Crystal & Symmetry & System & Functional & Result \\
\hline
tetragonal YOCl & No. 129 & - & HSE & theoretical least direct gap 6.42 eV \\
RbAs$_{4}$O$_{6}$I & No. 191 & (0001)-oriented surface & r2SCAN+rVV10 & semilocal ionisation energy 6.24 eV; semilocal electron affinity 3.24 eV \\